Calculated properties

Ge(111) surface with each topmost Ge atom bonded to one H atom, etch step (*Ge)GeHCl2 + HF(g) → *GeH + GeHCl2F(g) (HF breaking the last Ge-Ge back bond), 1.25 nm² supercell by r2SCAN+rVV10 (remark: its k-points omit Γ, so the gap may be too wide) → vacuum-aligned lowest unoccupied level of the product slab, free of gaseous products -3.20 eV
amorphous SiO2 with 4.1 OH per nm², etch step (*O)SiF3 + COF2(g) → *OCOF + SiF4(g) (COF2 breaking the last Si-O back bond; once the site has reacted with 2 HF), at the Si that starts bonded to F at 1.56, F at 1.57, F at 1.57 and O at 1.60 Å, whose 1.60 Å bond breaks, 1.45 nm² cell by HSE06-D3(BJ)//r2SCAN+rVV10 (remark: one patch of a glass that a learned potential made; one site of one small amorphous model; the surface is metastable, as it has a lower form) → vacuum-aligned lowest unoccupied level of the product slab, free of gaseous products -1.52 eV
Cl-terminated Si(100)-(2×1) (one Cl per dimer atom), etch step (*Si)2(*SiCl)Si• + CHF3(g) → (*Si)2(*SiCl)SiF + CHF2(g) (the dangling bond taking F from CHF3), 1.18 nm² supercell by r2SCAN+rVV10 (remark: its k-points omit Γ, so the gap may be too wide) → vacuum-aligned lowest unoccupied level of the product slab, free of gaseous products -4.77 eV
Si0.5Ge0.5(100)-(2×1), with one H on each dimer atom, etch step (*Si)2SiF2 + HF(g) + H2O(g) → (*Si)SiF3 + *SiH + H2O(g) (HF breaking the Si-Si back bond, with H2O as the proton's relay; once the site has reacted with 1 HF), at the Si that starts bonded to F at 1.60, F at 1.61, Si at 2.34 and Si at 2.35 Å, whose 2.35 Å bond breaks, 1.22 nm² cell by HSE06-D3(BJ)//r2SCAN+rVV10 (remark: its k-points omit Γ, so the gap may be too wide; one random arrangement of the alloy) → vacuum-aligned lowest unoccupied level of the product slab, free of gaseous products -3.37 eV